DFT results

- Al3Y (P63/mmc), N_i–Va_Y: GGA-PBEsol (remark: not checked against measurements; only metastable, as the same atoms are lower as a pair) formation energy relative to the most stable N site in the extreme Al-rich limit, where a native defect has zero formation energy 0.84 eV, formation energy relative to the most stable N site in the extreme Y-rich limit, where a native defect has zero formation energy 3.89 eV, ΔEf relative to the most stable N site (midpoint chemical potentials) 2.36 eV
- AuAl (P21/m), N_i–Va_Al, Al vacancy at Wyckoff 2e, nearest Au neighbor at 2.61 Å, β = 92°: RPBE (remark: not checked against measurements; a lower pair with a displaced host atom isn't counted; a host atom left its site as it relaxed; may depend on the cell's size; only metastable, as the same atoms are lower as a pair) formation energy relative to the most stable N site in the extreme Au-rich limit, where a native defect has zero formation energy 0.93 eV, formation energy relative to the most stable N site in the extreme Al-rich limit, where a native defect has zero formation energy 2.65 eV, ΔEf relative to the most stable N site (midpoint chemical potentials) 1.79 eV
- Al3V (vanadium trialuminide) (I4/mmm), N_i–Va_Al, Al vacancy at Wyckoff 2b, D0_22 structure: r2SCAN meta-GGA (remark: not checked against measurements) formation energy relative to the most stable N site in the extreme Al-rich limit, where a native defect has zero formation energy 1.78 eV, formation energy relative to the most stable N site in the extreme V-rich limit, where a native defect has zero formation energy 0.17 eV, ΔEf relative to the most stable N site (midpoint chemical potentials) 0.57 eV
- Al3Hf (I4/mmm), interstitial N next to a vacancy of Hf, D022 structure: GGA-PBEsol (remark: not checked against measurements) formation energy relative to the most stable N site in the extreme Al-rich limit, where a native defect has zero formation energy 0.36 eV, formation energy relative to the most stable N site in the extreme Hf-rich limit, where a native defect has zero formation energy 2.57 eV, ΔEf relative to the most stable N site (midpoint chemical potentials) 1.47 eV